Simulation summary

## single GaSe-type InS layer on a single SnSe2 layer in antiparallel orientation and AbC AccA registry, registry given bottom first, anions in caps, strained to a shared lattice constant a
rev-vdW-DF2 results
remark: not checked against measurements
potential step ΔV (upper minus lower vacuum): 17.7 mV
interlayer shear mode frequency in the rigid-layer approximation: 14.4 1/cm
wavenumber of the rigid-layer breathing mode: 27.0 1/cm

## reaction Ni(Me-amd)2* → Ni(Me-amd)* + Me-amd* on Al/Ni-terminated NiAl(110) precovered with 4.9 CN per nm², 1.64 nm² cell, Me-amd: N,N'-dimethylacetamidinate
RPBE//rev-vdW-DF2 results
remark: the saddle has no imaginary mode on a rigid slab; the barrier may be too low, as DFT didn't follow the whole path
ETS − EIS, with the adsorbed reactant as initial state: 0.61 eV

## the reaction NH3* → NH2* + H* on Ru(0001) precovered with 11.8 F per nm², 1.02 nm² cell
RPBE//rev-vdW-DF2 results
remark: the barrier may be too high, as the path starts above the reactants' lowest state
ETS − EIS, with the adsorbed reactant as initial state: 2.75 eV
transition-state energy relative to the separately adsorbed products: 0.88 eV
TS energy vs. gas-phase reactant: 1.32 eV
TS energy shift, covered minus clean surface, gas-referenced: 0.60 eV

## B-doped silica glass with B/Si = 4/15 (simulated as Si30B8O72), reaction B-O + HCl → B-Cl + H-O of one molecule with one B-O bond, for cleavage of an individual 1.36 Å B–O bond chosen for a low-lying transition state, target B bearing 3 O, departing O shared by 1 B and 1 Si, bridging angle 138°
transition-state theory on r2SCAN+rVV10 results
remark: not checked against measurements; the glass is a bond-switching model; the attacked bond doesn't fully break; no tunnelling or back reaction
common logarithm of the preexponential factor A in s⁻¹ (T = 900 °C, zero-point contribution included): 11.6

## BAs (space group No. 216), Li_i at the B-terminated core of the 30° Shockley partial, Burgers vector 1/6⟨112⟩, line along ⟨110⟩, glide plane (111), core structure: glide set, with its core atoms paired along the line, one defect per 13.5 Å of line
HSE06 on r2SCAN geometries results
remark: the same calculation in r2SCAN missed its lab check in Si; includes the potential of a charged line, which depends on the cell
defect–dislocation binding energy at EF = EV + 0.12 eV, positive for attraction: 0.99 eV
defect–dislocation binding energy at EF = EV + 1.16 eV, positive for attraction: 0.99 eV

## Co_6/α-cristobalite SiO2(101) with 4.9 single Si–OH groups per nm², energetically best arrangement flat on the substrate
r2SCAN+rVV10 results
remark: may include a change of the surface itself; the flat form may be barely stable, or a saddle; the flat form isn't level
shortest Co-Co bond length in the cluster: 2.24 Å
d_min to surface H: 1.98 Å
net Bader charge of the cluster: 0.31 e
net Hirshfeld spin moment of the cluster: 12.0 μB
binding energy of the cluster to the surface, relative to the free cluster in the same frozen geometry (positive if bound): 1.84 eV

## amorphous Ga-Zn mixed oxide with a molar Ga-to-Zn ratio of 1:2, O atom (bonded to 1 Ga and 3 Zn; 2.84 Å from the defect) at an O vacancy holding one H (charge +1; as H on metal; the missing O was bonded to 1 Ga and 2 Zn; nearest metals Ga at 1.8 Å, Zn at 1.9 Å, Zn at 2.4 Å, Zn at 3.3 Å and Zn at 3.4 Å)
HSE06 on r2SCAN geometries results
remark: such values missed their lab check; a learned potential made the glass
electric quadrupole coupling constant C_Q of the O-17 nucleus: -2.60 MHz

## antiferrodistortive SrTiO3, cobalt substituting for titanium, overall spin moment 2 μB when the defect charge is +1, 1 μB when it is 0
DD-r2SCAN results
remark: the same atoms are lower as another defect; the spin is unsure; depends on the cell's size; the host itself traps this carrier about as well; may include a distortion of the host itself
trap level Et − Ev (+1/0): 0.60 eV
trap depth Ec − Et (+1/0): 3.15 eV

## amorphous Ga-Zn oxide (Ga:Zn = 5:1), O atom (bonded to 3 Ga; 2.70 Å from the defect) at an O vacancy (charge +2; the missing O was bonded to 3 Ga; nearest metals Ga at 2.6 Å, Ga at 2.7 Å, Ga at 2.8 Å, Ga at 3.0 Å and Ga at 3.4 Å)
HSE06 on r2SCAN geometries results
remark: such values missed their lab check; a learned potential made the glass
electric quadrupole coupling constant C_Q of the O-17 nucleus: 4.99 MHz

## w-AlN, calcium–vacancy defect pair (Ca_Al–V_Al), μ_tot(q = -1) = 1 μB, μ_tot(q = -2) = 2 μB, q = -2 in a metastable atomic configuration
HSE06 hybrid DFT results
remark: a lower electronic state was found; the pair isn't bound at some charges; such energies were too low in their lab check
vertical transition energy for radiative electron capture, initial charge state -1: 0.20 eV
vertical photoionisation energy for electron release from charge state -2: 2.65 eV
vertical emission energy for radiative capture of a hole by the defect in charge state -2: 2.94 eV
vertical photoionisation energy for hole release from charge state -1: 5.39 eV

## TiSi2 (space group No. 63), cadmium substituting for silicon, lowest-energy inequivalent site
RPBE on r2SCAN geometries results
remark: not checked against measurements
solution energy of Cd relative to bulk Cd and bulk Si: 1.31 eV

## gaseous InMe2(NH3), name: amminedimethylindium
binary-encounter-Bethe (BEB) theory on G0W0 levels//ωB97X-D3(BJ) results
remark: not checked against measurements
electron energy at the ionization cross section maximum: 70 eV

## [Ru(C6H5N3)2(H2O)4]3+ cation in aqueous media, octahedral, doublet, ligand bound by 2 ring N, protonated at ring N ×2; ligand, in any protonation state: benzotriazole
ωB97M-V/SMD//B3LYP-D4 with no outer waters results
Ru IAO atomic charge: 1.34 e
mean intrinsic atomic orbital charge per benzotriazole ligand: 0.38 e
mean IAO partial charge on the H₂O ligands: 0.23 e
intrinsic atomic orbital (IAO) charge of the most positive hydrogen: 0.454 e
spin population ρs(Ru): 0.92

## HfZrO4 (space group No. 2), iron substituting for zirconium, atomically ordered alloy
r2SCAN with HSE06 band edges results
remark: less sure for a partly filled d or f shell; the host's gap may be too narrow; this method missed its lab check
trap level Et − Ev (−1/−2): 3.71 eV
trap depth Ec − Et (−1/−2): 1.67 eV

## sapphire (Al2O3), hafnium–zinc defect pair (Hf_Al–Zn_Al), most favourable atomic arrangement for each defect charge
HSE06 hybrid DFT results
remark: the supercell may bias an open shell's anisotropy; not checked against measurements
ΔEf (q = +1, EF = E_VBM) at a hydrostatic volume change ΔV/V0 = -1.5%: 365 meV
ΔEf (q = +1, EF = E_VBM) at a hydrostatic volume change ΔV/V0 = +1.5%: -357 meV
ΔE_form (-2% biaxial strain, (001) plane, q = +1, EF at VBM): 881 meV
ΔE_form (+2% biaxial strain, (001) plane, q = +1, EF at VBM): -638 meV
E_form(ε = -1%) − E_form(ε = 0), uniaxial σ ∥ [100], q = +1, EF = EV, lowest-energy orientation: 122 meV
E_form(ε = +1%) − E_form(ε = 0), uniaxial σ ∥ [100], q = +1, EF = EV, lowest-energy orientation: -139 meV

## O vacancy in amorphous In–Zn–O with a cation ratio In:Zn of 1:1
HISS results
remark: a learned potential made the glass; not checked against measurements
σEm,LR over samples, from the deepest site, q = +2: 0.17 eV

## Co (space group No. 225), one phosphorus atom captured by a single vacancy, FM, P coordinated by 12 Co
RPBE results
remark: rough, from a coarse k-mesh
relaxation volume: -2.7 Å^3

## Ti (space group No. 194), interstitial palladium diffusion
r2SCAN meta-GGA results
Pd magnetic moment in the lowest-energy configuration: 0 μB
defect-induced volume change upon relaxation, lowest-energy state: 16.9 Å^3
d_min(Pd-Ti) in the lowest-energy configuration: 2.35 Å

## ZrSi2 (space group Cmcm), free-standing 1.73 nm thick (010) film, 11 atomic layers, both faces Si-terminated and cut 2.14 Å above the next Zr layer, 300 K, current along [100]
RPBE on rescaled r2SCAN geometries results
remark: not checked against measurements
ballistic conductance normalised to width: 12.1 G₀/nm
specific ballistic conductance Gb/A: 0.539 ×10¹⁵ S/m²
ballistic conductance per unit area normalised by its bulk value: 1.58
conductivity relative to bulk at the same constant relaxation time: 1.31

## one excess H₂O, molecular or hydrolysed into two hydroxyls, in a-GaZnO (Ga:Zn = 2:1), at a site beside a void where it rests at charge 0 as a whole molecule, with O bonded to Zn at 2.05 Å
HISS results
remark: a learned potential made the glass; not checked against measurements, and a related check on crystals missed; one site in one model
energy of the dissociated state (two OH groups) relative to the molecular state: 0.25 eV

## O loss from CH3C(O)2CHC(CH3)O* to give acac* + O* on Pt(111), acac: acetylacetonate
rev-vdW-DF2 results
remark: not checked against measurements
ΔE of reaction with adsorbates at infinite separation: -0.24 eV

## Si interstitial in a-TiN, seeded in the largest open-volume sites and relaxed, site-averaged
PBEsol on r2SCAN geometries results
remark: not checked against measurements; a learned potential made the glass; the glass settled further at some sites
dissolution energy relative to bulk Si: 0.10 eV

## dissociation of Al(N(CH3)2)2(Cp)* into Al(N(CH3)2)(Cp)* and N(CH3)2* on Al/Ru-terminated RuAl(110)
optB88-vdW//rev-vdW-DF2 results
remark: the same calculation in rev-vdW-DF2 missed its lab check; an adsorbate's ring lies on the surface, and has nearly left its metal
ETS − EIS, with the adsorbed reactant as initial state: 1.24 eV

## bare CoSi2(111), ending in a Si-Co-Si trilayer, Cl atom (in Cl2OW; bonded to W) of reacted WOCl4 (split into Cl2OW (on Co and Si), Cl (on Si) and Cl (on Co and Si)), coverage 0.91 per nm²
r2SCAN ΔSCF on r2SCAN+rVV10 geometries results
remark: its lab check passed, but had no case like this; other products may be lower
Cl 2p3/2 BE (vs. EF, one-point calibration to experiment): 197.87 eV

## β-Si3N4(0001) surface terminated with 6.0 NH2 and 6.0 NH per nm², band of the C-C stretch of CH bonded to two C and Ru (mixed with the bend of CH bonded to two C and Ru; the higher in wavenumber of 2 such; 2 modes per cell) at the reacting site after the step N-H* + RuCp2 → N-Ru(C5H5)* + CpH, 1.5 nm² per periodic cell
DFT (PBEsol) results
remark: the product may have lower forms
average bond length for the stretching mode: 1.439 Å

## gaseous SiCl3(hfac), name: trichloro(hexafluoroacetylacetonato)silane
G0W0@ωB97X-D3(BJ)//ωB97X-D3(BJ) results
vertical ionization energy from occupied level 1 (counted from the HOMO, degenerate levels as one): 11.2 eV
vertical ionization energy from occupied level 2 (counted from the HOMO, degenerate levels as one): 11.3 eV
vertical ionization energy from occupied level 3 (counted from the HOMO, degenerate levels as one): 12.2 eV
vertical ionization energy from occupied level 4 (counted from the HOMO, degenerate levels as one): 12.3 eV
vertical ionization energy from occupied level 5 (counted from the HOMO, degenerate levels as one): 12.6 eV
vertical ionization energy from occupied level 6 (counted from the HOMO, degenerate levels as one): 13.1 eV

## NbAl3 (space group I4/mmm), S trapped at a vacancy of Nb, S next to 8 Al
r2SCAN+rVV10 on rescaled r2SCAN geometries results
remark: not checked against measurements
interstitial S–vacancy binding energy without zero-point correction (positive = attractive): 4.27 eV
vacancy trap binding energy for the sulfur interstitial (attraction positive, r2SCAN ZPVE included): 4.29 eV

## Ru interstitial in a-WO3, charge state +3, averaged over cells
HSE06 on r2SCAN geometries results
remark: not checked against measurements; a learned potential made the glass; a lower path may be missing; the glass settles at the lowest site, which raises the barrier
ΔE‡ for 10 Å migration from the lowest-energy site: 2.52 eV

## hydrogen–oxygen-vacancy complex in the vicinity of the Si(001)–Si4O5N2 interface, 1.5 angstroms inside the Si4O5N2 (amorphous) from interface 1
r2SCAN meta-GGA results
remark: one site in one model; the passivant doesn't stay bonded at the defect; this method missed its lab check
N–H separation at charge state +1: 1.035 Å
N-H stretch harmonic vibrational frequency in the +1 charge state: 3142 1/cm
anharmonic N-H stretch LVM frequency, charge state +1: 2894 1/cm
N-D stretch frequency in the harmonic approximation, charge state +1: 2296 1/cm
anharmonic N-D stretch wavenumber at charge state +1: 2165 1/cm

## atomic O on the Al/Co-terminated CoAl(110) surface, the most weakly bound atom of an adsorbed layer of 4.4 O atoms/nm² (3 per cell), with the others left on the surface, most stable site
rev-vdW-DF2 results
height h of O above the top atoms of the bare surface: 1.05 Å
shortest O–Al distance: 1.80 Å
shortest O–Co distance: 1.89 Å
distance from O to its nearest O neighbor in the adlayer: 2.84 Å
Bader net atomic charge Q(O): -1.43 e

## Ge(110), with one F on each top Ge atom, etch step Cl2(g) → Cl (on its neighbour Ge) + Cl (on the site's own Ge), with the surface's Ge-Ge (the named bond) parted (the first reaction of Cl2 near the Ge-Ge chain bond of (*Ge)(*GeF)GeF2; once the site has reacted with 1 F2), 1.36 nm² cell
r2SCAN+rVV10 results
remark: this method missed its lab check on barriers; another bond may react more easily
reaction barrier with respect to the adsorbed reactant: 0.37 eV
energy of the transition state relative to the isolated reactants: 0.02 eV
activation barrier in the reverse direction: 2.54 eV
max_(i<j) (Ej − Ei) along the reaction path: 0.37 eV

## monoclinic Ga2O3, beryllium substituting for gallium, orientational average, q = +1 defects at 1x10^20 cm^-3 on fourfold (tetrahedral) Ga sites, ignoring scattering from mobile carriers
HSE06 (partly with r2SCAN force constants) + T-matrix and Boltzmann transport results
remark: the same calculation in r2SCAN missed its lab check on dopants that give free carriers; the defect's scattering is probably a little low; probably a little high, from the phonon mesh
suppression of the phonon thermal conductivity at room temperature: 21 %
increase in thermal resistivity at room temperature: 17 m K/kW